Task: estimate the r2SCAN+U result for orthorhombic WO$_3$ [Pmn2$_1$].
Answer: net magnetization 0.00 μ_B/atom

Task: estimate the r2SCAN+U result for monoclinic CsNaMnAs$_2$O$_6$ [P2$_1$].
Answer: net magnetization 0.00 μ_B/atom

Task: estimate the DFT-r2SCAN result for PbO2 [P-1].
Answer: net magnetization 0.00 μ_B/atom

Q: What does DFT-r2SCAN give for orthorhombic PbSc$_2$S$_4$ [Pnma]?
A: The net magnetization is 0.00 μ_B/atom.

Q: What does r2SCAN+rVV10 give for trigonal YSbSi$_2$As$_8$Te$_6$ [P3]?
A: The net magnetization is 0.00 μ_B/atom.

Q: What does DFT-r2SCAN give for trigonal Na$_6$CrO$_4$(O$_2$)$_2$ [P31m]?
A: The net magnetization is 0.00 μ_B/atom.

Q: What does r2SCAN+rVV10 give for hexagonal Rh$_2$PtBi$_2$Sb [P6$_3$/mmc]?
A: The net magnetization is 0.00 μ_B/atom.

Task: estimate the DFT-r2SCAN result for monoclinic Be$_{49}$C$_{17}$N$_{10}$ [Cm].
Answer: net magnetization 0.00 μ_B/atom

Q: What does r2SCAN+rVV10 give for monoclinic CuIn$_2$VSe$_4$ [C2]?
A: The net magnetization is 0.00 μ_B/atom.

Task: estimate the DFT-HSE06 result for HfV6O17 [C2].
Answer: net magnetization 0.00 μ_B/atom

Task: estimate the DFT-r2SCAN result for tetragonal CdZn$_2$GeAs$_2$S$_2$ [I$\bar{4}$m2].
Answer: net magnetization 0.00 μ_B/atom

Q: What does DFT-r2SCAN give for hexagonal Er$_3$Ni$_{13}$B$_2$ [P6/mmm] (remark: 4f moments left out; the magnetic order is undecided)?
A: The net magnetization is 0.00 μ_B/atom.

Task: estimate the DFT-r2SCAN result for tetragonal Zr$_4$BN [P$\bar{4}$m2].
Answer: net magnetization 0.00 μ_B/atom

Task: estimate the r2SCAN+rVV10 result for Li2TiSnO2(AsO4)2 [P21/m].
Answer: net magnetization 0.00 μ_B/atom

Task: estimate the DFT-r2SCAN result for rhombohedral NaZr$_2$O$_2$ [R$\bar{3}$m].
Answer: net magnetization 0.00 μ_B/atom

Q: What does r2SCAN+rVV10 give for rhombohedral K$_8$HO$_3$ [R$\bar{3}$m]?
A: The net magnetization is 0.07 μ_B/atom.

Task: estimate the r2SCAN+rVV10 result for LaCo2B2C [I4/mmm].
Answer: net magnetization 0.00 μ_B/atom

Q: What does DFT-r2SCAN give for Ti16Cu11P16S8 [P-3m1]?
A: The net magnetization is 0.00 μ_B/atom.

Q: What does r2SCAN+rVV10 give for zinc-blende CdS [F-43m]?
A: The net magnetization is 0.00 μ_B/atom.

Task: estimate the DFT-r2SCAN result for orthorhombic Pd$_5$Cu$_2$Si [Pbam].
Answer: net magnetization 0.00 μ_B/atom

Task: estimate the DFT-r2SCAN result for Ga2AlGe3As3O18 [P312].
Answer: net magnetization 0.00 μ_B/atom

Task: estimate the DFT-HSE06 result for orthorhombic LiBiO$_2$ [Ibam].
Answer: net magnetization 0.00 μ_B/atom

Q: What does DFT-r2SCAN give for hexagonal UTaC$_2$ [P6$_3$/mmc]?
A: The net magnetization is 0.27 μ_B/atom.

Q: What does DFT-r2SCAN give for T′-phase Pr$_2$CuO$_4$ (remark: 4f moments left out)?
A: The net magnetization is 0.00 μ_B/atom.

Task: estimate the r2SCAN+rVV10 result for orthorhombic CuSi$_2$N$_3$ [Cmc2$_1$].
Answer: net magnetization 0.00 μ_B/atom

Q: What does DFT-PBEsol give for orthorhombic Ba$_3$NTe [Cmcm]?
A: The net magnetization is 0.00 μ_B/atom.

Q: What does DFT-HSE06 give for trigonal Ga$_2$ZrSe$_2$S$_2$ [P3m1]?
A: The net magnetization is 0.00 μ_B/atom.

Q: What does DFT-HSE06 give for CuOsO4 [Cmmm]?
A: The net magnetization is 0.00 μ_B/atom.

Q: What does DFT-r2SCAN give for monoclinic Rb$_2$MgZn$_2$Sn$_2$S$_8$ [C2]?
A: The net magnetization is 0.00 μ_B/atom.

Task: estimate the DFT-r2SCAN result for tetragonal NdCoAsO [P4/nmm] (remark: 4f moments left out; the magnetic order is undecided).
Answer: net magnetization 0.15 μ_B/atom

Q: What does DFT-r2SCAN give for monoclinic Be$_7$HgPo$_8$ [C2]?
A: The net magnetization is 0.00 μ_B/atom.

Q: What does r2SCAN+rVV10 give for triclinic Li$_2$H$_4$TeO$_6$ [P1]?
A: The net magnetization is 0.00 μ_B/atom.